First-principles data

amorphous SiO₂ surface with Si-CH₃ species at an areal density of 4.1 nm⁻², Cl atom (in Cl3Si; bonded to Si; one of 3 alike) of reacted SiCl4 (split into Cl3Si (on O) and Cl (on Si)), coverage 0.69 per nm² by r2SCAN+rVV10 (remark: one small patch, and a learned potential made the glass; other products may be lower) => bonded Cl–Si distance 2.04 Å, height relative to the topmost heavy atom of the surface before adsorption -1.0 Å
Si(100)-(2×1) with two F atoms per dimer, one at each end, Cl atom (bonded to Si of the surface) of reacted ZrCl4 (split into Cl3FZr (with F from the slab, on F) and Cl (on Si)), coverage 0.85 per nm² by r2SCAN+rVV10 (remark: other products may be lower) => adsorbate–surface Cl–Si bond length 2.05 Å, height relative to the topmost heavy atom of the surface before adsorption 0.4 Å